First-principles data

Crystal & Symmetry & System & Method & Remark & Result \\
\hline
monoclinic O$_{2}$Zr & - & Ir replacing Zr (IrZr), total magnetic moment 0 μB for q = -1 and 1 μB for q = -2 & DD-r2SCAN & a lower electronic state was found; one charge is never the lowest (negative U); the host also self-traps holes; such values missed their lab check & vertical emission energy if radiative (hole capture at charge -2) 1.62 eV \\
GaInO$_{4}$Zn & P2/m & pair made of Hf replacing In and a Ga vacancy (HfIn–VGa), cation-ordered structure, In site coordinated by 6 O, average distance 2.19 Å, total magnetic moment 1 μB for q = -1 and 0 μB for q = -2 & HSE06 hybrid DFT & such energies were too low in their lab check & vertical emission energy if radiative (electron capture at charge -1) 0.31 eV; vertical photoionization energy (electron release from charge -2) 2.49 eV; vertical emission energy if radiative (hole capture at charge -2) 0.53 eV; vertical photoionization energy (hole release from charge -1) 2.71 eV \\
rutile O$_{2}$Ti & P4$_{2}$/mnm & Ni replacing Ti (NiTi), total magnetic moment 1 μB for q = -1 and 2 μB for q = -2 & r2SCAN meta-GGA & depends on the cell's size; such energies were too low in their lab check & vertical emission energy if radiative (electron capture at charge -1) 0.68 eV \\
4H-SiC & P63mc & Be on Si's site next to Mg on Si's site, on the quasi-cubic site of Si and the quasi-cubic site of Si, net spin 0 μB at charge -2 and 1 μB at charge -3, in a metastable form at charge -3 & HISS & the spin is unsure; a lower electronic state was found; the pair isn't bound at some charges; such values missed their lab check & vertical emission energy if radiative (electron capture at charge -2) 1.05 eV; vertical photoionization energy (electron release from charge -3) 2.58 eV; vertical emission energy if radiative (hole capture at charge -3) 1.10 eV; vertical photoionization energy (hole release from charge -2) 2.64 eV \\
monoclinic HfO2 & P21/c & C on O's site next to a vacancy of O, on the O site with 4 Hf neighbours at a mean 2.20 Å and the O site with 3 Hf neighbours at a mean 2.08 Å, net spin 0 μB at charge 0 and 1 μB at charge -1 & DD-r2SCAN & the host also self-traps holes; such values missed their lab check & vertical emission energy if radiative (hole capture at charge -1) 3.86 eV; vertical photoionization energy (hole release from charge 0) 6.04 eV \\
β-Ga$_{2}$O$_{3}$ & - & pair made of S replacing O and a Ga vacancy (SO–VGa), Ga site: 4-fold O coordination, mean distance 1.84 Å, O site: 3-fold Ga coordination, mean distance 1.91 Å, net moment 1 μB (q = -2) and 0 μB (q = -3) & HISS & one charge is never the lowest (negative U); the host also self-traps holes; such values missed their lab check & vertical emission energy if radiative (hole capture at charge -3) 2.58 eV; vertical photoionization energy (hole release from charge -2) 4.69 eV \\
diamond cubic Si & Fd-3m & pair made of B at a substitutional site and Ga at a substitutional site (BSi–GaSi), total magnetic moment 1 μB for q = -1 and 0 μB for q = -2 & DD-r2SCAN & the pair isn't bound at some charges; such values missed their lab check & vertical emission energy if radiative (electron capture at charge -1) 0.52 eV; vertical photoionization energy (hole release from charge -1) 0.63 eV \\
zinc-blende GaAs & F-43m & interstitial Mo, net spin 2 μB at charge +2 and 1 μB at charge +1 & HISS & such values missed their lab check & vertical emission energy if radiative (electron capture at charge +2) 1.00 eV; vertical photoionization energy (electron release from charge +1) 1.34 eV; vertical emission energy if radiative (hole capture at charge +1) 0.37 eV; vertical photoionization energy (hole release from charge +2) 0.72 eV \\
α-Al$_{2}$O$_{3}$ & R-3c & Na replacing Al (NaAl), total magnetic moment 1 μB for q = -1 and 0 μB for q = -2 & HSE06 hybrid DFT & such energies were too low in their lab check & vertical emission energy if radiative (electron capture at charge -1) 4.99 eV; vertical photoionization energy (electron release from charge -2) 7.62 eV; vertical emission energy if radiative (hole capture at charge -2) 0.49 eV; vertical photoionization energy (hole release from charge -1) 3.13 eV \\
c-In$_{2}$O$_{3}$ & - & pair made of Zn replacing In and interstitial H ($\mathrm{Zn_{In}}$–$\mathrm{H_{i}}$), at the In site with 6 O neighbors (average distance 2.19 Å), spin moment 1 μB in the +1 charge state and 0 μB in the 0 charge state, with the +1 charge state in a metastable structure & HISS & such values missed their lab check & vertical emission energy if radiative (electron capture at charge +1) 1.24 eV \\
cubic Y2O3 & Ia-3 & Al on Y's site, on the Y site with 6 O neighbours at a mean 2.28 Å, net spin 1 μB at charge +1 and 0 μB at charge 0 & HSE06 hybrid DFT & such energies were too low in their lab check & vertical emission energy if radiative (electron capture at charge +1) 3.52 eV \\
CaF2 & Fm-3m & interstitial H, net spin 1 μB at charge 0 and 0 μB at charge -1 & DD-r2SCAN & one charge is never the lowest (negative U); such values missed their lab check & vertical emission energy if radiative (electron capture at charge 0) 2.45 eV; vertical photoionization energy (electron release from charge -1) 6.91 eV; vertical emission energy if radiative (hole capture at charge -1) 5.85 eV; vertical photoionization energy (hole release from charge 0) 10.31 eV \\
alpha-quartz O$_{2}$Si & - & pair made of S replacing O and Sn replacing Si (SO–SnSi), total magnetic moment 1 μB for q = +3 and 0 μB for q = +2, metastable configuration at q = +2 & HISS & it has rearranged away from the named sites; one charge is never the lowest (negative U); an unsure charge correction; such values missed their lab check & vertical emission energy if radiative (electron capture at charge +3) 5.18 eV; vertical photoionization energy (electron release from charge +2) 8.38 eV; vertical emission energy if radiative (hole capture at charge +2) 0.59 eV; vertical photoionization energy (hole release from charge +3) 3.80 eV \\
β-N$_{4}$Si$_{3}$ & - & Tc replacing Si (TcSi), total magnetic moment 2 μB for q = -3 and 3 μB for q = -4, metastable configuration at q = -3 & DD-r2SCAN & one charge is never the lowest (negative U); an unsure charge correction; such values missed their lab check & vertical emission energy if radiative (electron capture at charge -3) 1.58 eV; vertical photoionization energy (electron release from charge -4) 4.25 eV; vertical emission energy if radiative (hole capture at charge -4) 2.70 eV; vertical photoionization energy (hole release from charge -3) 5.37 eV \\
zincite (OZn) & - & Te replacing O (TeO), total magnetic moment 0 μB for q = +4 and 1 μB for q = +3, metastable configuration at q = +3 & r2SCAN meta-GGA & the same atoms are lower as another defect; one charge is never the lowest (negative U); an unsure charge correction; one charge would lose its carrier to a band; such energies were too low in their lab check & vertical emission energy if radiative (electron capture at charge +4) 0.65 eV; vertical photoionization energy (hole release from charge +4) 0.61 eV \\
wurtzite AlN & P6$_{3}$mc & pair made of Hf replacing Al and a N vacancy (HfAl–VN), total magnetic moment 2 μB for q = 0 and 1 μB for q = -1 & r2SCAN meta-GGA & such energies were too low in their lab check & vertical emission energy if radiative (electron capture at charge 0) 0.49 eV; vertical photoionization energy (electron release from charge -1) 1.84 eV; vertical emission energy if radiative (hole capture at charge -1) 3.07 eV; vertical photoionization energy (hole release from charge 0) 4.42 eV \\